| Formula | Symmetry | System | Method | Theoretical smallest direct gap [eV] |
|---|---|---|---|---|
| SrCuInSe3 | P21/m | (010) surface, 8.1 Å film | PBEsol+D3(BJ) | 1.284 |